DFT results

We ran LDA on PdZn₃(100) [#139] (film thickness 5.5 Å) and found that its near-Fermi-level density of states (DOS, window half-width ≈ 0.2 eV) is 0.368 states/eV per atom.
When SrCaPd₂P₂ [#25] is calculated with HISS, the cell volume per atom is 21.0 A^3/atom.
We ran PET-OMat-S (machine-learned potential) on the (101) surface of Hf4NiSi [P4/mcc] (4.0 Å film) and found that its surface formation energy is 1.88 J/m2.
When NbV₂Ga₂ [#12] is calculated with HSE06, the near-Fermi-level density of states (DOS, window half-width ≈ 0.4 eV) is 0.424 states/eV per atom.
We ran r2SCAN on the (10-10) surface of Mn2AlO6 [P-31m] (16.3 Å film) and found that its average nearest-neighbour interatomic distance is 1.823 Å, its slab thickness d between the centres of the outermost atoms is 15.25 Å and its minimum distance between any two atoms is 1.730 Å.
When a neutral antimony interstitial (Sbᵢ) in CoZnSb [#216] (24 atoms per supercell, pure elements as reference) is calculated with r2SCAN, the E_f is 1.79 eV.
We ran r2SCAN on Mn₂Fe₂Co(112̄0) [#160] (film thickness 3.6 Å) and found that its near-Fermi-level density of states (DOS, window half-width ≈ 0.2 eV) is 0.642 states/eV per atom, its near-EF spin polarization is -46.43 % and its max. atomic spin moment ms is 4.167 μ_B.
We ran PBEsol on WTi₃Mo₂C₆(100) [#12] (film thickness 9.2 Å) and found that its workfunction is 4.14 eV.
When MgRuRhSi [#216] is calculated with r2SCAN, the a-axis lattice constant is 5.941 Å.
We ran SCAN on RuPd₂O₆ [#162] and found that its net magnetic moment μ is 0.22 Bohr magnetons per atom.
We ran HSE06 on a neutral gold interstitial (Auᵢ) in Au₃In [#221] (32-atom supercell) and found that its near-Fermi-level density of states (DOS, window half-width ≈ 0.4 eV) is 0.255 states/eV per atom.
When Sr substituting for Y in YAl [Pm-3m] (1 in 16) is calculated with r2SCAN (remark: doubtful), the near-Fermi-level density of states (DOS, window half-width ≈ 0.4 eV) is 0.384 states/eV per atom.
We ran HSE06 on substitutional manganese on the tantalum site (Mn_Ta) (next to 3 Nb and 5 W) in Ta₃NbW₈ [#156] (on 1 of 12 sublattice sites) and found that its substitutional energy is 2.10 eV.
When substitutional tin on the gallium site (Sn_Ga) in ScRu₂Ga₂ [#127] (on 1 of 12 sublattice sites) is calculated with PBEsol, the near-Fermi-level density of states (DOS, window half-width ≈ 0.4 eV) is 0.439 states/eV per atom.
When Rh₃In₄(0001) [#166] (film thickness 7.2 Å) is calculated with vdW-DF-cx, the near-Fermi-level density of states (DOS, window half-width ≈ 0.2 eV) is 0.601 states/eV per atom.
We ran HSE06 on Sc₄InGaN₂(112̄0) [#187] (film thickness 4.8 Å) (remark: doubtful: it includes the strain energy of another functional's geometry) and found that its surface formation energy is 1.54 J/m2.